{"formula": "Co2 Ge2 Ni1 Pd1", "sg": "P3m1, #156", "xc": "DFT-HSE06", "magnetic moment per atom [μ_B/atom]": 0.51}
{"formula": "TiRuRhZn", "case": "(110) film, about 8 Å thick", "xc": "optB86b-vdW", "density of states within about 0.2 eV of the Fermi energy [states/eV per atom]": 0.637}
{"formula": "Ga1 Rh1 Y1", "sg": "Pnma, #62", "case": "(010) slab, 8.5 Å thick", "xc": "HISS", "E_vac − EF [eV]": 3.76}
{"formula": "YTaN2O", "sg": "Pnma", "case": "(100) surface, 5.7 Å film", "xc": "HISS+SOC", "remark": "doubtful: it includes the strain energy of another functional's geometry", "surface energy γ [J/m^2]": 1.57}